Computed values

bare monoclinic HfO2(001), F atom (in F3Si; bonded to Si, and to Hf of the surface) of reacted SiF4 (split into F3Si (on Hf and O) and F (on Hf)), coverage 0.95 per nm²
functional: r2SCAN ΔSCF on r2SCAN+rVV10 geometries
remark: its lab check passed, but had no case like this; the surface is metastable, as it has a lower form; other products may be lower
binding energy E_b of the fluorine 1s level with respect to the vacuum level of the surface without adsorbates (calibrated to one measured line): 694.02 eV